[r2SCAN] Te4Se5 [P1] (remark: doubtful: it includes the strain energy of another functional's geometry): mixing energy relative to Te and Se in the P3121 structure = -15.58 meV/atom